DFT results

According to r2SCAN with semicore states, an In atom (bonded to 5 O at 2.10 to 2.40 Å) in a-InGaO (In:Ga = 1:5) (no defects, quench #4) (remark: such values missed their lab check, which had only other elements; a learned potential made the glass) has a ¹¹⁵In nuclear quadrupole coupling constant (C_Q) of 240 MHz. According to HSE06 on r2SCAN geometries, an In atom (bonded to 6 O; 3.99 Å from the defect) at interstitial H (charge -1; as H on metal; nearest metals Zn at 1.6 Å, In at 1.9 Å, Zn at 2.2 Å, In at 3.2 Å and In at 3.2 Å) in a-InZnO (In:Zn = 1:1) (remark: such values missed their lab check, which had only other elements; a learned potential made the glass; usually not the lowest form at this charge) has a ¹¹⁵In nuclear quadrupole coupling constant (C_Q) of -184 MHz.